Simulation summary

When SiH2 adsorbed on Ir(111), with a quarter layer of O in fcc hollows (2×2) (coverage 0.98 per nm², intact) is calculated with RPBE (remark: at best metastable, as a reacted form is lower in r2SCAN+rVV10; a bond of the surface opens), the shortest adsorbate–surface Si–Ir distance is 2.38 Å.